When bond cleavage in Si₃H₈* giving SiH₃SiH₂SiH₂* + H* on Si-terminated C54-TiSi₂(111) after preadsorption of 10.3 Cl atoms nm⁻² (1.36 nm² cell) is calculated with rev-vdW-DF2 (remark: the layer has a lower arrangement that the search missed; the surface itself rearranges; counts from the reactant's rearranged layer; the top may be too high, as its layer is in a higher form than the reactant's; may include a further rebuilding of the surface), the Si-H distance in the transition state (breaking bond) is 1.75 Å, the magnitude of the transition state's imaginary frequency (rigid slab) is 662 cm-1, the net Bader charge on the adsorbate in the transition state is -0.10 e and the zero-point correction to the forward barrier is -0.08 eV. We ran rev-vdW-DF2 on the reaction SiH3Cl* → SiH2Cl* + H* on Si-terminated ZrSi2(021) (axes c < a < b) (remark: DFT didn't follow the whole path) and found that its Si-H distance in the transition state (breaking bond) is 1.56 Å, its magnitude of the transition state's imaginary frequency (rigid slab) is 97 cm-1, its net Bader charge on the adsorbate in the transition state is -0.25 e and its zero-point correction to the forward barrier is -0.05 eV. We ran rev-vdW-DF2 on the reaction cyclo[CH(SiH2)CHCHCHCH]* → cyclo[CH(SiH)CHCHCHCH]* + H* on Si-terminated CoSi2(111) and found that its Si-H distance in the transition state (breaking bond) is 1.96 Å, its magnitude of the transition state's imaginary frequency (rigid slab) is 146 cm-1, its net Bader charge on the adsorbate in the transition state is -0.22 e and its zero-point correction to the forward barrier is -0.03 eV. When the reaction SiH4* + Br* → SiH3* + HBr* on Si-terminated Mo3Si(110) is calculated with rev-vdW-DF2, the Si-H distance in the transition state (breaking bond) is 2.14 Å, the H-Br distance in the transition state (forming bond) is 1.60 Å, the magnitude of the transition state's imaginary frequency (rigid slab) is 104 cm-1, the net Bader charge on the adsorbate in the transition state is -0.47 e and the zero-point correction to the forward barrier is -0.10 eV. We ran rev-vdW-DF2 on the reaction Si3H8* + F* → SiH3SiH2SiH2* + HF* on Ru/Si-terminated CsCl-type RuSi(110) and found that its Si-H distance in the transition state (breaking bond) is 2.16 Å, its H-F distance in the transition state (forming bond) is 1.13 Å, its magnitude of the transition state's imaginary frequency (rigid slab) is 624 cm-1, its net Bader charge on the adsorbate in the transition state is 0.32 e and its zero-point correction to the forward barrier is -0.08 eV. When dissociation of adsorbed SiH₂ into SiH* and H* on Si-terminated t-WSi₂(112) (tetragonal) is calculated with rev-vdW-DF2 (remark: the barrier may be too low, as DFT didn't follow the whole path), the Si-H distance in the transition state (breaking bond) is 2.01 Å, the magnitude of the transition state's imaginary frequency (rigid slab) is 383 cm-1, the net Bader charge on the adsorbate in the transition state is -0.18 e and the zero-point correction to the forward barrier is -0.06 eV. When the elementary step Si₃H₈* → SiH₃SiHSiH₃* + H* on the Si-terminated (011) surface of MnP-type RhSi (axes b < a < c) is calculated with rev-vdW-DF2 (remark: it probably has a faster way to split), the Si-H distance in the transition state (breaking bond) is 1.74 Å, the magnitude of the transition state's imaginary frequency (rigid slab) is 400 cm-1, the net Bader charge on the adsorbate in the transition state is -0.21 e and the zero-point correction to the forward barrier is 0.01 eV. We ran rev-vdW-DF2 on the dissociation of SiH₃N(C(CH₃)(NCH(CH₃)₂))(CH(CH₃)₂)* into SiH₂N(C(CH₃)(NCH(CH₃)₂))(CH(CH₃)₂)* and H* on Ni/Si-terminated NiSi(111) and found that its Si-H distance in the transition state (breaking bond) is 1.55 Å, its magnitude of the transition state's imaginary frequency (rigid slab) is 159 cm-1, its net Bader charge on the adsorbate in the transition state is -0.28 e and its zero-point correction to the forward barrier is -0.06 eV. We ran rev-vdW-DF2 on the reaction SiH2I2* → SiHI2* + H* on Si-terminated PtSi(011) (axes b < a < c) (remark: the barrier may be too low, as DFT didn't follow the whole path) and found that its Si-H distance in the transition state (breaking bond) is 1.76 Å, its magnitude of the transition state's imaginary frequency (rigid slab) is 201 cm-1, its net Bader charge on the adsorbate in the transition state is -0.01 e and its zero-point correction to the forward barrier is -0.11 eV. We ran rev-vdW-DF2 on the reaction SiHBr* → SiBr* + H* on W(110) and found that its Si-H distance in the transition state (breaking bond) is 1.94 Å, its magnitude of the transition state's imaginary frequency (rigid slab) is 428 cm-1, its net Bader charge on the adsorbate in the transition state is -0.50 e and its zero-point correction to the forward barrier is -0.05 eV. We ran rev-vdW-DF2 on the decomposition of adsorbed SiH₃F to adsorbed SiH₂F and adsorbed H on the silicon-terminated (101̄1) face of hexagonal MoSi₂ (remark: the saddle is mainly another motion than the bond's breaking) and found that its Si-H distance in the transition state (breaking bond) is 1.52 Å, its magnitude of the transition state's imaginary frequency (rigid slab) is 56 cm-1, its net Bader charge on the adsorbate in the transition state is -0.04 e and its zero-point correction to the forward barrier is -0.02 eV. When SiH* → H* + Si* on CO-precovered Rh(111) (7.9 CO/nm²) (1.01 nm² cell) is calculated with rev-vdW-DF2 (remark: the barrier may be too high, as the path starts above the reactants' lowest state), the Si-H distance in the transition state (breaking bond) is 2.12 Å, the magnitude of the transition state's imaginary frequency (rigid slab) is 375 cm-1, the net Bader charge on the adsorbate in the transition state is 0.88 e and the zero-point correction to the forward barrier is -0.07 eV. We ran rev-vdW-DF2 on SiH₃N(C(CH₃)(NCH₃))(CH₃)* → SiH₂N(C(CH₃)(NCH₃))(CH₃)* + H* on the Si-terminated NiSi₂(111) surface (remark: it probably has a faster way to split) and found that its Si-H distance in the transition state (breaking bond) is 1.66 Å, its magnitude of the transition state's imaginary frequency (rigid slab) is 189 cm-1, its net Bader charge on the adsorbate in the transition state is -0.43 e and its zero-point correction to the forward barrier is -0.09 eV. When SiHN(CH₃)₂(ads) → SiN(CH₃)₂(ads) + H(ads) on Ni-terminated δ-Ni₂Si(100) (axes b < a < c) is calculated with rev-vdW-DF2, the Si-H distance in the transition state (breaking bond) is 2.37 Å, the magnitude of the transition state's imaginary frequency (rigid slab) is 484 cm-1, the net Bader charge on the adsorbate in the transition state is 0.41 e and the zero-point correction to the forward barrier is -0.06 eV. We ran rev-vdW-DF2 on the reaction SiH* → H* + Si* on Si-terminated TaSi₂(101̄2) and found that its Si-H distance in the transition state (breaking bond) is 1.61 Å, its magnitude of the transition state's imaginary frequency (rigid slab) is 335 cm-1, its net Bader charge on the adsorbate in the transition state is -0.21 e and its zero-point correction to the forward barrier is -0.06 eV. We ran rev-vdW-DF2 on the H-transfer step from adsorbed SiH₃ to the Ru(101̄1) surface, SiH₃* → SiH₂* + H* and found that its Si-H distance in the transition state (breaking bond) is 2.25 Å, its magnitude of the transition state's imaginary frequency (rigid slab) is 360 cm-1 and its net Bader charge on the adsorbate in the transition state is 0.23 e.